Co₂WSi₂ (space group No. 139), (100) surface plane, 5.3 Å film by r²SCAN+rVV10 -> density of states N(E) averaged over approximately EF ± 0.2 eV 0.784 states/eV per atom